At the r2SCAN+rVV10 level, a (21-31)-oriented KBa7Sb3Te3 surface (R3, rhombohedral) (remark: may be polar) shows a surface energy of 0.7 J/m2.